Simulation summary

| crystal | theory | remark | surface reaction energy ΔE, each adsorbate in its own cell [eV] |
|---|---|---|---|
| decomposition of adsorbed Si(CH$_{3}$)$_{3}$(OH) to adsorbed Si(CH$_{3}$)$_{3}$ and adsorbed OH on the W(110) surface | optB88-vdW//rev-vdW-DF2 | not checked against measurements | -0.43 |
| dissociation of adsorbed CH$_{3}$NC(CH$_{3}$)NCH into adsorbed CH$_{2}$NC(CH$_{3}$)NCH and H on the Al/Ru-terminated RuAl(110) surface | RPBE//rev-vdW-DF2 | not checked against measurements | 0.26 |